1. GaN:Mn (P63mc, [Mn] = 1.2×10²¹ cm⁻³, 2.78% of Ga sites), periodic array of neutral dopants, at the undoped r2SCAN lattice, site symmetry 3m, no spin-orbit coupling: HSE06 on r²SCAN geometries (remark: not checked against measurements; one dopant per cell can't show mixed charge states) number of itinerant carriers in the host bands per dopant 0.00
2. GaSb (F-43m) with Sc replacing 3.12% of the Ga atoms (5.5×10²⁰ cm⁻³), periodic array of neutral dopants, at the undoped r2SCAN+rVV10 lattice, no spin-orbit coupling: TASK on r²SCAN geometries (remark: not checked against measurements) number of itinerant carriers in the host bands per dopant 0.00
3. GaAs (F-43m) with Al replacing 3.12% of the Ga atoms (6.9×10²⁰ cm⁻³), periodic array of neutral dopants, at the undoped r2SCAN lattice, no spin-orbit coupling: DFT-r2SCAN (remark: not checked against measurements) number of itinerant carriers in the host bands per dopant 0.00
4. InP (F-43m) with Ti replacing 3.12% of the In atoms (6.1×10²⁰ cm⁻³), periodic array of neutral dopants, at the undoped r2SCAN+rVV10 lattice, site symmetry -42m, no spin-orbit coupling: LAK on r²SCAN geometries (remark: not checked against measurements; another form is close in energy, and other methods may prefer it; one dopant per cell can't show mixed charge states) number of itinerant carriers in the host bands per dopant 0.00
5. W-substituted 2H-MoSe2 (P63/mmc, 4.17% of Mo replaced, N_W = 6.7×10²⁰ cm⁻³), bulk layered crystal, periodic array of neutral dopants, at the undoped r2SCAN+rVV10 lattice, no spin-orbit coupling: r²SCAN on r²SCAN+rVV10 geometries (remark: not checked against measurements) number of itinerant carriers in the host bands per dopant 0.00
6. rutile GeO2 (P42/mnm) containing 7.5×10²⁰ cm⁻³ substitutional Ce on Ge sites (2.08% site fraction), periodic array of neutral dopants, at the undoped r2SCAN lattice, site symmetry mmm, no spin-orbit coupling: DFT-r2SCAN (remark: not checked against measurements; another form is close in energy, and other methods may prefer it) number of itinerant carriers in the host bands per dopant 0.00
7. substitutionally Sn-doped MgZnO2 (Pmc21, 6.25% of Zn sites, 1.3×10²¹ cm⁻³), ordered alloy, periodic array of neutral dopants, at the undoped r2SCAN lattice, no spin-orbit coupling: DFT-r2SCAN (remark: not checked against measurements; one dopant per cell can't show mixed charge states) number of itinerant carriers in the host bands per dopant 0.00
8. In-doped α-Ga2O3 (space group R-3c), 1.56% In on the Ga sublattice, 6.5×10²⁰ cm⁻³, periodic array of neutral dopants, at the undoped r2SCAN lattice, no spin-orbit coupling: LAK on r²SCAN geometries (remark: not checked against measurements) number of itinerant carriers in the host bands per dopant 0.00
9. GaAlAs2 (P-4m2) doped with oxygen to 3.4×10²⁰ cm⁻³ (1.56% of the arsenic sites), ordered alloy, periodic array of neutral dopants, at the undoped r2SCAN lattice, site symmetry mm2, no spin-orbit coupling: DFT-r2SCAN (remark: not checked against measurements; another form is close in energy, and other methods may prefer it; one dopant per cell can't show mixed charge states) number of itinerant carriers in the host bands per dopant 0.00
10. 4H-SiC (P63mc) with Mg on 2.78% of the C sites (1.3×10²¹ cm⁻³), periodic array of neutral dopants, site beside 4 Si (quasi-cubic), at the undoped r2SCAN lattice, site symmetry 1, no spin-orbit coupling: HSE06 on r²SCAN geometries (remark: not checked against measurements; another form is close in energy, and other methods may prefer it; one dopant per cell can't show mixed charge states) number of itinerant carriers in the host bands per dopant 0.00
11. InGaZnO4:Sc (R3m, 11.1% substitution on the In site, [Sc] = 1.4×10²¹ cm⁻³), crystal with Ga and Zn in separate layers, periodic array of neutral dopants, at the undoped r2SCAN lattice, no spin-orbit coupling: TASK on r²SCAN geometries (remark: not checked against measurements) number of itinerant carriers in the host bands per dopant 0.00
12. S-substituted 2H-MoSe2 (P63/mmc, 1% of Se replaced, N_S = 3.2×10²⁰ cm⁻³), bulk layered crystal, periodic array of neutral dopants, at the undoped r2SCAN+rVV10 lattice, no spin-orbit coupling: LAK on r²SCAN+rVV10 geometries (remark: not checked against measurements) number of itinerant carriers in the host bands per dopant 0.00
13. 2H-MoS2 (P63/mmc) with Te on 6.25% of the S sites (2.3×10²¹ cm⁻³), bulk layered crystal, periodic array of neutral dopants, at the undoped r2SCAN+rVV10 lattice, no spin-orbit coupling: LAK on r²SCAN+rVV10 geometries (remark: not checked against measurements) number of itinerant carriers in the host bands per dopant 0.00
14. Si-doped Zn2SnO4 (P4122), 12.5% Si_Sn, 1.5×10²¹ cm⁻³, periodic array of neutral dopants, at the undoped r2SCAN lattice, no spin-orbit coupling: DFT-r2SCAN (remark: not checked against measurements) number of itinerant carriers in the host bands per dopant 0.00
15. AlN:Te (P63mc, [Te] = 1.3×10²¹ cm⁻³, 2.78% of N sites), periodic array of neutral dopants, at the undoped r2SCAN lattice, site symmetry m, no spin-orbit coupling: DFT-r2SCAN (remark: not checked against measurements; one dopant per cell can't show mixed charge states) number of itinerant carriers in the host bands per dopant 0.00
16. InAs (F-43m) with N replacing 3.12% of the As atoms (5.6×10²⁰ cm⁻³), periodic array of neutral dopants, at the undoped r2SCAN+rVV10 lattice, no spin-orbit coupling: TASK on r²SCAN geometries (remark: not checked against measurements) number of itinerant carriers in the host bands per dopant 0.00
17. Ge-doped anatase TiO2 (I41/amd) with 6.25% of the Ti sites substituted (1.8×10²¹ cm⁻³), periodic array of neutral dopants, at the undoped r2SCAN lattice, no spin-orbit coupling: LAK on r²SCAN geometries (remark: not checked against measurements) number of itinerant carriers in the host bands per dopant 0.00
18. AlN (P63mc) with S on 1.39% of the N sites (6.7×10²⁰ cm⁻³), periodic array of neutral dopants, at the undoped r2SCAN lattice, site symmetry m, no spin-orbit coupling: DFT-r2SCAN (remark: not checked against measurements; one dopant per cell can't show mixed charge states) number of itinerant carriers in the host bands per dopant 0.00
19. InAs (F-43m) with Ga replacing 1.56% of the In atoms (2.8×10²⁰ cm⁻³), periodic array of neutral dopants, at the undoped r2SCAN+rVV10 lattice, no spin-orbit coupling: TASK on r²SCAN geometries (remark: not checked against measurements) number of itinerant carriers in the host bands per dopant 0.00
20. Lu-doped β-Ga2O3 (C2/m, 1.67% of Ga sites substituted, 6.3×10²⁰ cm⁻³), periodic array of neutral dopants, site beside 6 O, at the undoped r2SCAN lattice, no spin-orbit coupling: LAK on r²SCAN geometries (remark: not checked against measurements) number of itinerant carriers in the host bands per dopant 0.00
21. heavily boron-doped InP (F-43m, 1.2×10²¹ dopant atoms/cm³ on 6.25% of the indium sites), periodic array of neutral dopants, at the undoped r2SCAN+rVV10 lattice, no spin-orbit coupling: LAK on r²SCAN geometries (remark: not checked against measurements) number of itinerant carriers in the host bands per dopant 0.00
22. 2H-MoSe2 (P63/mmc) with F on 2.08% of the Se sites (6.7×10²⁰ cm⁻³), bulk layered crystal, periodic array of neutral dopants, at the undoped r2SCAN+rVV10 lattice, site symmetry m, no spin-orbit coupling: r²SCAN on r²SCAN+rVV10 geometries (remark: not checked against measurements; another form is close in energy, and other methods may prefer it; one dopant per cell can't show mixed charge states) number of itinerant carriers in the host bands per dopant 0.00
23. In2O3 (cubic, Ia-3) with 6.25% Bi occupancy of the In sublattice (1.9×10²¹ cm⁻³), periodic array of neutral dopants, site beside 6 O, at the undoped r2SCAN lattice, site symmetry -3, no spin-orbit coupling: TASK on r²SCAN geometries (remark: not checked against measurements; another form is close in energy, and other methods may prefer it; one dopant per cell can't show mixed charge states) number of itinerant carriers in the host bands per dopant 0.00
24. InGaZnO4:As (R3m, 11.1% substitution on the In site, [As] = 1.4×10²¹ cm⁻³), crystal with Ga and Zn in separate layers, periodic array of neutral dopants, at the undoped r2SCAN lattice, site symmetry m, no spin-orbit coupling: HSE06 on r²SCAN geometries (remark: not checked against measurements; another form is close in energy, and other methods may prefer it; one dopant per cell can't show mixed charge states) number of itinerant carriers in the host bands per dopant 0.00